Simulation summary

When Mg4As3P5 in P1, No. 1 is calculated with hybrid DFT (HSE06), the volume is 24.4 Å³/atom.

When La3Au3Al4Ga2 in Cm is calculated with DFT-PBEsol, the volume is 21.8 Å³/atom.

When CsNaLaRuO6 in F-43m, No. 216 is calculated with DFT (r2SCAN), the volume is 15.6 Å³/atom.

When Pt2NiPdAu2Ga2 in P4mm, No. 99 is calculated with HSE12s, the volume is 14.8 Å³/atom.